Within r²SCAN, AgCuIn2S4 (No. 121) (remark: signs depend on the cell's orientation) is found to have a piezoelectric charge constant (d14) of -10.2 pC/N and a piezoelectric charge constant (d36) of -6.5 pC/N. Within r2SCAN+rVV10 and r2SCAN, Ba2YAlS5 (Cmc21) (remark: signs depend on the cell's orientation) is found to have a piezoelectric charge constant (d15) of 1.1 pC/N, a piezoelectric charge constant (d24) of 3.2 pC/N, a piezoelectric charge constant (d31) of -1.2 pC/N, a piezoelectric charge constant (d32) of 7.7 pC/N and a piezoelectric charge constant (d33) of -4.7 pC/N. Zr2Pt2GaBi (No. 122) was studied in r²SCAN (remark: signs depend on the cell's orientation), where its piezoelectric charge constant (d14) equals -1.3 pC/N and its piezoelectric charge constant (d36) equals -0.2 pC/N. AgMgGaSe3 (No. 8) was studied in r2SCAN+rVV10 and r2SCAN (remark: signs depend on the cell's orientation), where its piezoelectric charge constant (d11) equals -3.4 pC/N, its piezoelectric charge constant (d12) equals 0.4 pC/N, its piezoelectric charge constant (d13) equals 2.5 pC/N, its piezoelectric charge constant (d15) equals 7.2 pC/N, its piezoelectric charge constant (d24) equals -9.4 pC/N and its piezoelectric charge constant (d26) equals -9.5 pC/N. MgZnSe2 (No. 26) was studied in r2SCAN+rVV10 and r2SCAN (remark: signs depend on the cell's orientation), where its piezoelectric charge constant (d15) equals -8.2 pC/N, its piezoelectric charge constant (d24) equals -6.5 pC/N, its piezoelectric charge constant (d31) equals -2.1 pC/N, its piezoelectric charge constant (d32) equals -2.8 pC/N and its piezoelectric charge constant (d33) equals 4.5 pC/N. Within r²SCAN, AgScP2O7 (No. 5) (remark: signs depend on the cell's orientation) is found to have a piezoelectric charge constant (d14) of -8.7 pC/N, a piezoelectric charge constant (d16) of 22.5 pC/N, a piezoelectric charge constant (d21) of 1.0 pC/N, a piezoelectric charge constant (d22) of -1.1 pC/N, a piezoelectric charge constant (d23) of 0.4 pC/N and a piezoelectric charge constant (d25) of 1.6 pC/N. Within r2SCAN+U and PBEsol+U, La5Mo4O16 (No. 1) (remark: signs depend on the cell's orientation) is found to have a piezoelectric charge constant (d31) of -1.0 pC/N, a piezoelectric charge constant (d32) of -0.7 pC/N, a piezoelectric charge constant (d33) of 2.0 pC/N, a piezoelectric charge constant (d34) of -1.7 pC/N, a piezoelectric charge constant (d35) of 0.6 pC/N and a piezoelectric charge constant (d36) of -0.2 pC/N. Within r2SCAN+rVV10 and r2SCAN, Al2SnTe (No. 122) (remark: signs depend on the cell's orientation) is found to have a piezoelectric charge constant (d14) of 6.3 pC/N and a piezoelectric charge constant (d36) of 5.2 pC/N. NaMg4(AsO4)3 (No. 122) was studied in r²SCAN (remark: signs depend on the cell's orientation), where its piezoelectric charge constant (d14) equals -2.3 pC/N and its piezoelectric charge constant (d36) equals -1.8 pC/N. Within r2SCAN+U and HSE06, NbV3O8 (No. 8) (remark: signs depend on the cell's orientation) is found to have a piezoelectric charge constant (d11) of 4.9 pC/N, a piezoelectric charge constant (d12) of -0.8 pC/N, a piezoelectric charge constant (d13) of -2.2 pC/N, a piezoelectric charge constant (d15) of 0.0 pC/N, a piezoelectric charge constant (d24) of 1.2 pC/N and a piezoelectric charge constant (d26) of -2.5 pC/N. LiFeP2O7 (P21) was studied in r2SCAN+U and HSE06 (remark: signs depend on the cell's orientation), where its piezoelectric charge constant (d34) equals 3.7 pC/N and its piezoelectric charge constant (d36) equals -0.6 pC/N. Within r2SCAN+U and HSE06, SrLaFeO4 (No. 107) (remark: signs depend on the cell's orientation) is found to have a piezoelectric charge constant (d15) of 7.5 pC/N, a piezoelectric charge constant (d31) of 5.7 pC/N and a piezoelectric charge constant (d33) of -10.7 pC/N. Within r²SCAN, Ga2GeSe (No. 122) (remark: signs depend on the cell's orientation) is found to have a piezoelectric charge constant (d14) of 10.0 pC/N and a piezoelectric charge constant (d36) of 8.9 pC/N. Within r2SCAN+rVV10 and r2SCAN, SrAg2SnSe3S (No. 1) (remark: signs depend on the cell's orientation) is found to have a piezoelectric charge constant (d21) of 1.1 pC/N, a piezoelectric charge constant (d22) of -0.8 pC/N, a piezoelectric charge constant (d23) of -1.7 pC/N, a piezoelectric charge constant (d24) of 7.7 pC/N, a piezoelectric charge constant (d25) of -10.7 pC/N and a piezoelectric charge constant (d26) of 2.4 pC/N. Within r2SCAN+U and HSE06, MnIn2GaO6 (No. 1) (remark: signs depend on the cell's orientation) is found to have a piezoelectric charge constant (d11) of -1.7 pC/N, a piezoelectric charge constant (d12) of 1.8 pC/N, a piezoelectric charge constant (d13) of -1.4 pC/N, a piezoelectric charge constant (d14) of 0.4 pC/N, a piezoelectric charge constant (d15) of -4.2 pC/N and a piezoelectric charge constant (d16) of -1.5 pC/N. CdZnO2 (No. 156) was studied in r²SCAN (remark: signs depend on the cell's orientation), where its piezoelectric charge constant (d15) equals -39.3 pC/N, its piezoelectric charge constant (d22) equals 7.3 pC/N, its piezoelectric charge constant (d31) equals -7.0 pC/N and its piezoelectric charge constant (d33) equals 11.9 pC/N. Within r2SCAN+U and HSE06, ZnNiSnF6 (No. 149) (remark: signs depend on the cell's orientation) is found to have a piezoelectric charge constant (d14) of -13.3 pC/N and a piezoelectric charge constant (d22) of 9.3 pC/N. Within r²SCAN, B8O (No. 8) (remark: signs depend on the cell's orientation) is found to have a piezoelectric charge constant (d31) of 0.0 pC/N, a piezoelectric charge constant (d32) of 0.0 pC/N, a piezoelectric charge constant (d33) of 0.2 pC/N and a piezoelectric charge constant (d35) of -0.2 pC/N. Mg2(PO4)Cl (No. 33) was studied in r²SCAN (remark: signs depend on the cell's orientation), where its piezoelectric charge constant (d15) equals -5.6 pC/N, its piezoelectric charge constant (d24) equals -12.3 pC/N, its piezoelectric charge constant (d31) equals -3.6 pC/N, its piezoelectric charge constant (d32) equals -4.3 pC/N and its piezoelectric charge constant (d33) equals 3.8 pC/N. Sr3Al3Ge2SbO14 (P321) was studied in r²SCAN (remark: signs depend on the cell's orientation), where its piezoelectric charge constant (d11) equals -4.9 pC/N and its piezoelectric charge constant (d14) equals -1.1 pC/N. La5Y11O24 (No. 1) was studied in r²SCAN (remark: signs depend on the cell's orientation), where its piezoelectric charge constant (d11) equals -0.1 pC/N, its piezoelectric charge constant (d12) equals 0.0 pC/N, its piezoelectric charge constant (d13) equals -0.2 pC/N, its piezoelectric charge constant (d14) equals 0.4 pC/N, its piezoelectric charge constant (d15) equals 0.5 pC/N and its piezoelectric charge constant (d16) equals -0.3 pC/N. Y2MnO2Se2 (No. 115) was studied in r2SCAN and HSE06 (remark: signs depend on the cell's orientation), where its piezoelectric charge constant (d15) equals 15.8 pC/N and its piezoelectric charge constant (d31) equals 0.2 pC/N. Within r²SCAN, MgZnS2 (No. 8) (remark: signs depend on the cell's orientation) is found to have a piezoelectric charge constant (d31) of 1.0 pC/N, a piezoelectric charge constant (d32) of -2.2 pC/N, a piezoelectric charge constant (d33) of 1.2 pC/N and a piezoelectric charge constant (d35) of -3.9 pC/N. Cd4OS3 (Pmn21) was studied in r²SCAN (remark: signs depend on the cell's orientation), where its piezoelectric charge constant (d15) equals 17.5 pC/N, its piezoelectric charge constant (d24) equals 17.9 pC/N, its piezoelectric charge constant (d31) equals 6.8 pC/N, its piezoelectric charge constant (d32) equals 7.4 pC/N and its piezoelectric charge constant (d33) equals -14.1 pC/N.